| Formula | Symmetry | System | Theory | Remark | Result |
|---|---|---|---|---|---|
| Zr3TiSe8 | Cmmm | +3% uniaxial strain along [010] | PET-OMat-S (machine-learned potential) | - | energy relative to the unstrained structure 8.025 meV/atom; uniaxial normal stress (compression negative) 3.199 GPa |
| Co5WSi4 | P4/mmm | - | DFT-r2SCAN | - | elastic stiffness constant C13 199.8 GPa; elastic stiffness constant C33 366.5 GPa; elastic stiffness constant C44 98.91 GPa; highest spin magnetic moment among all atomic sites 0.917 μ_B; Poisson's ratio from the Hill-averaged bulk and shear moduli 0.328; longitudinal sound velocity v_l (polycrystalline) 6.505 km s⁻¹ |
| Li2TiI6 | P-31m, No. 162 | - | HSE06+D3 | - | volume 33 A^3/atom |
| Mo2S2SeTe | - | sheet | DFT-r2SCAN | doubtful | harmonic mean of the directional hole effective masses 0.638 m₀ |
| SrO (strontium oxide) | Pm-3m, No. 221 | at 5 GPa | DFT (LDA) | doubtful | harmonic mean of the directional hole effective masses 0.745 m₀ |
| TaAlCo3Cu | R3m, No. 160 | - | SOGGA | doubtful: it includes the strain energy of another functional's geometry | E_form -0.2 eV atom⁻¹ |
| Ag3SeH | Pm-3m, No. 221 | - | DFT-r2SCAN | - | volume 16 A^3/atom |
| FeRhPt4 | Amm2, No. 38 | - | DFT-r2SCAN | - | net spin moment 1.0 μ_B/atom |
| Cd4MgHgSe4Te2 | Pmm2, No. 25 | at 4.5 GPa | DFT-PBEsol | - | volume 28 A^3/atom |
| ScSb3Se4Te2 | - | 2D form, +3% uniaxial strain in its plane, at right angles to a shortest lattice vector, other dimensions held | LAK | doubtful | IP 5.8 eV |
| KPbTa2O6 | Fm-3m, No. 225 | - | DFT-PBEsol | without LO-TO splitting | ω_max(Γ) 839 cm^-1 |
| RuBi2O6 | C2/m, No. 12 | - | DFT-r2SCAN | - | E_form -1.2 eV atom⁻¹ |
| Rh6ZnPt | Cmmm, No. 65 | - | DFT-PBEsol | - | bulk modulus B 270 GPa |
| CaMn2C2 | Fddd | spins ferromagnetic | DFT-PBEsol | - | volume 11 A^3/atom |
| Au3Ag7 | C2/m, No. 12 | - | HISS | - | electronic DOS in a window of about ±0.2 eV centered on the Fermi energy 0.218 states/eV per atom |
| Be4FeGe | F-43m, No. 216 | - | optPBE-vdW | - | bulk modulus B 137 GPa |